DFT results

compound; symmetry; theory; result
Br6 Ga1 K1; P1, No. 1; r2SCAN+rVV10; "Ga–Br nearest-neighbor distance 2.31 Å; nearest-neighbour spacing d(Br–Br) 2.39 Å; K–Br nearest-neighbor distance 3.28 Å"
Sn4BiSbTe2; P2/m; r2SCAN+rVV10; "partial DOS of Te 5s states at E_F per eV and Te atom 0.025; partial DOS of Te 5p states at E_F per eV and Te atom 0.58"